First-principles data

With r²SCAN, we obtain for interstitial He at the Si core of the Lomer edge dislocation in SiC in F-43m, No. 216 (Burgers vector 1/2⟨110⟩, line along ⟨110⟩, glide plane (001), core structure: 5/7 ring, one defect per 12.3 Å of line) (remark: the crystal between the cell's cores is strongly sheared) a nearest-neighbor distance of He at the dislocation core, charge state 0 of 2.28 Å, a Löwdin atomic charge of He at the dislocation core (defect charge state 0) of 0.08 e, a lowest-energy site to core center distance (q = 0) of 1.0 Å and a percentage excess in Voronoi volume, in the pristine core, at its preferred site in charge state 0 of 16.9 %.